Computed values

Crystal	Method	Shortest distance across [Å]	Interface dipole [eV]
cubic SrTl (110)/tetragonal CdSiAs₂ (110) interface	r²SCAN+rVV10	2.95	-1.42
Fd-3m LaPt2(110) on F-43m CdSe(110)	r²SCAN+rVV10	2.66	-1.80